Task: estimate the r²SCAN+rVV10 with HSE06 band edges result for indium substituting for boron (In_{B}) in h-BN (remark: a charge may not be stable).
Answer: ZPL (h⁺ capture at q = -1) 3.96 eV, relaxation energy for hole capture in charge state -1 1.01 eV, average phonon energy for hole capture in charge state -1 63 meV, classical hole capture barrier (q = -1) 2.15 eV and emission linewidth at 300 K for hole capture by the -1 charge state 0.65 eV

Task: estimate the HSE06 hybrid DFT result for sulfur substituting for oxygen (S_{O}) in MgO.
Answer: ZPL (e⁻ capture at q = +1) 5.91 eV, Franck-Condon shift dFC for capture of an electron by a center of charge +1 0.94 eV, average phonon energy for electron capture in charge state +1 72 meV, lower-bound Huang-Rhys factor for capture of an electron by the defect with charge +1 13.0, classical nonradiative multiphonon (NMP) barrier for electron capture in charge state +1 6.60 eV and peak emission energy Eem for electron capture at charge +1 (if radiative) 4.97 eV

Q: What does HSE06 hybrid DFT give for nitrogen on a lattice site (N_{C}) in cubic C (#227) (remark: this method missed its lab check on levels)?
A: The ZPL (h⁺ capture at q = 0) is 3.45 eV, the relaxation energy for hole capture in charge state 0 is 1.36 eV, the average phonon energy for hole capture in charge state 0 is 72 meV, the lower bound to the Huang-Rhys S factor for hole capture at a centre in charge state 0 is 18.9, the classical hole capture barrier (q = 0) is 0.80 eV and the vertical emission energy for radiative hole capture by the 0 state is 2.09 eV.

Q: What does DD-RSH-CAM give for a chromium interstitial (Cr_{i}) in β-Si3N4 (remark: a lower state may be missing; this method missed its lab check on levels)?
A: The ZPL (e⁻ capture at q = +2) is 4.26 eV, the Franck-Condon shift dFC for capture of an electron by a center of charge +2 is 0.93 eV, the average phonon energy for electron capture in charge state +2 is 76 meV, the classical nonradiative multiphonon (NMP) barrier for electron capture in charge state +2 is 2.99 eV, the peak emission energy Eem for electron capture at charge +2 (if radiative) is 3.33 eV and the emission FWHM at 300 K for electron capture in charge state +2 is 0.66 eV.

Task: estimate the HSE06 hybrid DFT result for gallium substituting for molybdenum (Ga_{Mo}) in rhombohedral MoS2 (remark: not checked against measurements).
Answer: ZPL (e⁻ capture at q = 0) 1.05 eV, Franck-Condon shift dFC for capture of an electron by a center of charge 0 0.07 eV, peak emission energy Eem for electron capture at charge 0 (if radiative) 0.98 eV and emission FWHM at 300 K for electron capture in charge state 0 0.14 eV

Task: estimate the r²SCAN with HSE06 band edges result for Cl on O's site in cubic Sc2O3 (Ia-3) (remark: this method missed its lab check on levels).
Answer: ZPL (h⁺ capture at q = 0) 4.88 eV, relaxation energy for hole capture in charge state 0 1.10 eV, average phonon energy for hole capture in charge state 0 60 meV, lower bound to the Huang-Rhys S factor for hole capture at a centre in charge state 0 18.2, classical hole capture barrier (q = 0) 3.24 eV and emission linewidth at 300 K for hole capture by the 0 charge state 0.67 eV

Task: estimate the r²SCAN with HSE06 band edges result for oxygen on a lattice site (O_{Ge}) in Ge (remark: an unsure finite-size correction; a less sure level; this method missed its lab check on levels).
Answer: ZPL (e⁻ capture at q = 0) 0.50 eV

Task: estimate the DD-RSH-CAM result for scandium substituting for tin (Sc_{Sn}) in cassiterite (SnO2) (remark: a lower state may be missing; this method missed its lab check on levels).
Answer: ZPL (e⁻ capture at q = 0) 2.33 eV, Franck-Condon shift dFC for capture of an electron by a center of charge 0 1.41 eV, average phonon energy for electron capture in charge state 0 50 meV, lower-bound Huang-Rhys factor for capture of an electron by the defect with charge 0 28.3, classical nonradiative multiphonon (NMP) barrier for electron capture in charge state 0 0.15 eV and peak emission energy Eem for electron capture at charge 0 (if radiative) 0.92 eV